First-principles data

harmonic transition-state theory on optB88-vdW//rev-vdW-DF2 predicts that HCHO(ads) → HCO(ads) + H(ads) on Mo(110) at a Br precoverage of 6.2 nm⁻² (surface cell area 1.12 nm²) (remark: the same calculation in rev-vdW-DF2 missed its lab check on clean surfaces' barriers; any barrier to entering the layer is left out) has a log10 of the reactive sticking probability at 300 °C, assuming no blocking by the layer of 0.0.